PET-OMat-S (machine-learned potential) run on Fe5Ga [P-3m1] finished: volume = 12 Å³/atom
GGA-PBEsol run on Hf2SnGeO8 [I-4m2] finished: volume = 12 Å³/atom